Computed values

With rigid-ion Morse (force field), we obtain for ordered Mg<sub>0.5</sub>Zn<sub>0.5</sub>O [R3m, no. 160] (-0.75% biaxial strain in the (0001) plane) a strain energy E<sub>s</sub> of 0.988 meV per atom and a ⟨σ<sub>∥</sub>⟩ (tension positive) of -1.794 GPa. With PBEsol+D3, we obtain for hexagonal GaN (-2.25% biaxial strain in the (0001) plane, other dimensions held) a strain energy E<sub>s</sub> of 20.63 meV per atom and a ⟨σ<sub>∥</sub>⟩ (tension positive) of -12.56 GPa. Calculations on CdAs<sub>2</sub> [I4<sub>1</sub>22, no. 98] (-1.6% biaxial strain in the (001) plane) with PET-OMat-S (machine-learned potential) yield a strain energy E<sub>s</sub> of 1.833 meV per atom and a ⟨σ<sub>∥</sub>⟩ (tension positive) of -0.715 GPa. Calculations on alpha-BeSO<sub>4</sub> (+2.4% biaxial strain in the (001) plane, other dimensions held) with LDA yield a strain energy E<sub>s</sub> of 1.227 meV per atom and a ⟨σ<sub>∥</sub>⟩ (tension positive) of 1.314 GPa. Calculations on fluorite CdF<sub>2</sub> (-3% uniaxial strain along [001], other dimensions held) with PBEsol yield a strain energy E<sub>s</sub> of 7.850 meV per atom and a σ<sub>uniaxial</sub> (tensile > 0) of -5.947 GPa. With r2SCAN, we obtain for antifluorite Rb<sub>2</sub>S [Fm-3m, no. 225] (+2.25% uniaxial strain along [001], other dimensions held) a strain energy E<sub>s</sub> of 1.730 meV per atom and a σ<sub>uniaxial</sub> (tensile > 0) of 0.660 GPa. With GFN1-xTB (tight binding), we obtain for B3 AlAs (+1.5% biaxial strain in the (110) plane) a strain energy E<sub>s</sub> of 3.595 meV per atom and a ⟨σ<sub>∥</sub>⟩ (tension positive) of 1.766 GPa. Calculations on wurtzite ZnO (+1% biaxial strain in the (0001) plane, other dimensions held) with PBEsol yield a strain energy E<sub>s</sub> of 1.435 meV per atom and a ⟨σ<sub>∥</sub>⟩ (tension positive) of 3.193 GPa. Calculations on Ruddlesden-Popper Sr<sub>2</sub>TiO<sub>4</sub> (-3% biaxial strain in the (001) plane, other dimensions held) with PET-MAD-S 1.6 (machine-learned potential) yield a strain energy E<sub>s</sub> of 27.53 meV per atom and a ⟨σ<sub>∥</sub>⟩ (tension positive) of -11.78 GPa. Calculations on TiSiC<sub>2</sub> [R3m, no. 160] (-1% biaxial strain in the (0001) plane) with WC yield a strain energy E<sub>s</sub> of 3.133 meV per atom and a ⟨σ<sub>∥</sub>⟩ (tension positive) of -4.213 GPa. With PBEsol, we obtain for HfSiC<sub>2</sub> [P-4m2, no. 115] (-3% uniaxial strain along [100]) a strain energy E<sub>s</sub> of 10.42 meV per atom and a σ<sub>uniaxial</sub> (tensile > 0) of -8.914 GPa. Calculations on rock-salt BaTe (+1.5% uniaxial strain along [001]) with PET-MAD-S 1.6 (machine-learned potential) yield a strain energy E<sub>s</sub> of 2.025 meV per atom and a σ<sub>uniaxial</sub> (tensile > 0) of 0.950 GPa. Calculations on cubic Na3SbSe4 [I-43m] (+0.5% biaxial strain in the (001) plane) with PBEsol yield a strain energy E<sub>s</sub> of -0.017 meV per atom and a ⟨σ<sub>∥</sub>⟩ (tension positive) of 0.196 GPa. With PBE+D3(BJ), we obtain for c-BN (-3% uniaxial strain along [110], other dimensions held) a strain energy E<sub>s</sub> of 16.93 meV per atom and a σ<sub>uniaxial</sub> (tensile > 0) of -31.30 GPa. Calculations on tetragonal PtS (-4.5% biaxial strain in the (001) plane, other dimensions held) with r²SCAN+rVV10 yield a strain energy E<sub>s</sub> of 73.14 meV per atom and a ⟨σ<sub>∥</sub>⟩ (tension positive) of -15.43 GPa. With rigid-ion Morse (force field), we obtain for Cu2O [Pn-3m] (+1.5% biaxial strain in the (001) plane) a strain energy E<sub>s</sub> of -0.478 meV per atom and a ⟨σ<sub>∥</sub>⟩ (tension positive) of -0.406 GPa. Calculations on CaCd<sub>2</sub>P<sub>2</sub> [P-3m1, no. 164] (+1.2% biaxial strain in the (0001) plane) with PBE+D4 yield a strain energy E<sub>s</sub> of 2.744 meV per atom and a ⟨σ<sub>∥</sub>⟩ (tension positive) of 1.614 GPa. With RPBE, we obtain for ordered Sc<sub>0.5</sub>Ga<sub>0.5</sub>N [R-3m, no. 166] (+1% biaxial strain in the (0001) plane) a strain energy E<sub>s</sub> of 2.886 meV per atom and a ⟨σ<sub>∥</sub>⟩ (tension positive) of 4.391 GPa. Calculations on Ni<sub>2</sub>Ga<sub>3</sub> [P-3m1, no. 164] (+2% biaxial strain in the (0001) plane) with r2SCAN (remark: doubtful) yield a strain energy E<sub>s</sub> of 9.420 meV per atom. With PBE, we obtain for InGaAlN<sub>3</sub> [P3m1, no. 156] (-2.4% biaxial strain in the (0001) plane) a strain energy E<sub>s</sub> of 17.61 meV per atom and a ⟨σ<sub>∥</sub>⟩ (tension positive) of -9.065 GPa. Calculations on InGaN2 [R3m] (+1.2% uniaxial strain along [0001]) with PET-OMat-S (machine-learned potential) yield a strain energy E<sub>s</sub> of 1.622 meV per atom and a σ<sub>uniaxial</sub> (tensile > 0) of 3.141 GPa. Calculations on quartz (SiO<sub>2</sub>) [P3<sub>1</sub>21, no. 152] (+2% biaxial strain in the (0001) plane) with PET-OMat-S (machine-learned potential) yield a strain energy E<sub>s</sub> of 2.903 meV per atom and a ⟨σ<sub>∥</sub>⟩ (tension positive) of 1.684 GPa. Calculations on rock-salt CaSe [Fm-3m, no. 225] (+2% biaxial strain in the (001) plane, other dimensions held) with r²SCAN+rVV10 yield a strain energy E<sub>s</sub> of 8.305 meV per atom and a ⟨σ<sub>∥</sub>⟩ (tension positive) of 2.506 GPa. With PBEsol, we obtain for cristobalite-type BPO4 [I-4] (-1.5% biaxial strain in the (100) plane) a strain energy E<sub>s</sub> of 3.204 meV per atom and a ⟨σ<sub>∥</sub>⟩ (tension positive) of -3.079 GPa.